Calculated properties

compound; space group; system; theory; remark; result
B2Rh5Sc2Ti; #127; C_{B}, 1 in every 8 substituted; DFT (r2SCAN); -; average DOS within approximately ±0.4 eV of the Fermi level 0.303 states/eV per atom
C4O3Ti8; #12; -; r2SCAN+SOC; -; average DOS within approximately ±0.4 eV of the Fermi level 0.410 states/eV per atom
NPtZr3; #63; v_{Zr} (q = 0) (15-fold site), calculated in a cell of 30 atoms; hybrid DFT (HSE06); -; average DOS within approximately ±0.4 eV of the Fermi level 0.459 states/eV per atom
AuSn5Sb4; I4/mmm; -; DFT (r2SCAN); -; average DOS within approximately ±0.4 eV of the Fermi level 0.471 states/eV per atom
Mn3Ti2V6Zr; #71; -; rev-vdW-DF2; -; average DOS within approximately ±0.4 eV of the Fermi level 1.062 states/eV per atom
Ni3Pt2; #6; -; MS1; -; "average DOS within approximately ±0.4 eV of the Fermi level 0.611 states/eV per atom; spin polarisation in the vicinity of the Fermi level -30.07 %; maximum site-projected spin moment 1.099 μ_B"
FeIr2; #164; Co_{Fe}, 1 in every 9 substituted; HSEsol; -; "average DOS within approximately ±0.4 eV of the Fermi level 0.652 states/eV per atom; spin polarisation in the vicinity of the Fermi level 2.19 %; total spin magnetic moment of the cell 28.53 μ_B; maximum site-projected spin moment 3.461 μ_B"
AgCu3Zn4; #123; Cd_{Cu} (site 3 of 3), 1 in every 12 substituted; DFT (PBEsol); -; average DOS within approximately ±0.4 eV of the Fermi level 0.255 states/eV per atom
CoPt3; Pm-3m; Pb substituting for Pt, 1 in 24; DFT (PBEsol); -; "average DOS within approximately ±0.4 eV of the Fermi level 1.295 states/eV per atom; spin polarisation in the vicinity of the Fermi level -47.13 %; total spin magnetic moment of the cell 21.49 μ_B; maximum site-projected spin moment 1.921 μ_B"
YWO4; C2/c; neutral H interstitial, 24-atom cell; DFT (r2SCAN); -; average DOS within approximately ±0.4 eV of the Fermi level 0.286 states/eV per atom
aluminum; #139; Be_{Al}, 1 in every 36 substituted; DFT (r2SCAN); -; average DOS within approximately ±0.4 eV of the Fermi level 0.331 states/eV per atom
CNi6Zn2; #225; Al_{Zn}, 1 in every 8 substituted; r2SCAN+SOC; -; average DOS within approximately ±0.4 eV of the Fermi level 0.359 states/eV per atom
AuCu2Sn3; #148; -; hybrid DFT (HSE06); -; average DOS within approximately ±0.4 eV of the Fermi level 0.278 states/eV per atom
CuPd2; #139; Ag_{Cu}, 1 in every 9 substituted; DFT (r2SCAN); doubtful; average DOS within approximately ±0.4 eV of the Fermi level 1.039 states/eV per atom
Co3V; #221; Au_{Co}, 1 in every 24 substituted; MS-PBEl; -; average DOS within approximately ±0.4 eV of the Fermi level 0.731 states/eV per atom
AlNbNiRu; #119; Ir_{Ru}, 1 in every 8 substituted; DFT-LDA; -; average DOS within approximately ±0.4 eV of the Fermi level 0.694 states/eV per atom
Fe2P4Sr; #139; v_{Sr} (q = 0), calculated in a cell of 28 atoms; DFT-LDA; -; average DOS within approximately ±0.4 eV of the Fermi level 0.574 states/eV per atom
Ag6Pt5; #8; Au_{Pt} (next to 8 Ag and 4 Pt), 1 in every 15 substituted; rev-vdW-DF2; -; average DOS within approximately ±0.4 eV of the Fermi level 0.536 states/eV per atom
AsBa2In2P; #31; -; rMS-RPBEl; -; average DOS within approximately ±0.4 eV of the Fermi level 0.192 states/eV per atom
Ga2In3PSb4; #160; Te_{Sb} (site 2 of 4), 1 in every 16 substituted; hybrid DFT (HSE06); -; average DOS within approximately ±0.4 eV of the Fermi level 0.081 states/eV per atom
Nb2S4Se2W; #8; -; DFT-LDA; -; average DOS within approximately ±0.4 eV of the Fermi level 0.350 states/eV per atom
Al4Au3GaLa2; #115; Sn_{Al} (site 2 of 3), x_Sn = 12.5%; DFT (r2SCAN); -; average DOS within approximately ±0.4 eV of the Fermi level 0.399 states/eV per atom
Ga3In3S8; #44; v_{S} (q = 0) (site 4 of 4), calculated in a cell of 28 atoms; DFT-LDA; doubtful: the average over energy may be far from the value at the Fermi level itself, and can even change the other way; average DOS within approximately ±0.4 eV of the Fermi level 0.215 states/eV per atom
η-carbide-type Cu3OTi3; -; Fe_{Cu} (6-fold site), 1 in every 12 substituted; DFT (PBEsol); -; "average DOS within approximately ±0.4 eV of the Fermi level 0.906 states/eV per atom; spin polarisation in the vicinity of the Fermi level -4.55 %; total spin magnetic moment of the cell 0.290 μ_B; maximum site-projected spin moment 1.841 μ_B"